Simulation summary

Formula & System & Method & Remark & Impurity-induced excess boundary resistance (resistance × area) [fΩ m²] & Sharvin-corrected specific resistance [fΩ m²] & Mean reflection coefficient for electrons [%] & Landauer conductance per unit area [×10¹⁵ S/m²] \\
\hline
Ni at the Σ9 (114)[1$\bar{1}$0] symmetric tilt grain boundary in bcc W & occupying W lattice sites, 1.17 solutes per nm² & r2SCAN + Landauer transport & this method missed its lab check on pure metals' clean boundaries; the functionals differ widely on the added resistance; may not be converged & 0.050 & 1.37 & 54.5 & 0.3965 \\